Calculated properties

Q: What does r2SCAN+rVV10 give for Cs3TcN3 (C2/m)?
A: The electrons per atom (filled shells, Cs 5p) is 5.9, the band centre from the valence band top (filled shells, Cs 5p) is -9.85 eV, the electrons per atom (filled shells, Tc 4d) is 4.9, the band centre from the valence band top (filled shells, Tc 4d) is -4.37 eV, the electrons per atom (filled shells, N 2p) is 4.2 and the band centre from the valence band top (filled shells, N 2p) is -2.91 eV.

Q: What does r2SCAN meta-GGA give for RbPuS$_4$ (P4/nbm)?
A: The sizes of spin moments (with spin-orbit coupling, Pu) is 4.57 μB and the net spin moment (with spin-orbit coupling) is 4.84 μB per formula unit.